First-principles data

At the G0W0@ωB97X-D3(BJ)//ωB97X-D3(BJ) level, gaseous Ge(SiCl3)Cl3 (name: trichloro(trichlorosilyl)germane) (remark: not checked against measurements) shows a binding energy of occupied level 12 (counted from the highest, with levels of like energy grouped) of 25.2 eV, a binding energy of occupied level 13 (counted from the highest, with levels of like energy grouped) of 26.0 eV, a binding energy of occupied level 14 (counted from the highest, with levels of like energy grouped) of 26.4 eV and a binding energy of occupied level 15 (counted from the highest, with levels of like energy grouped) of 27.1 eV.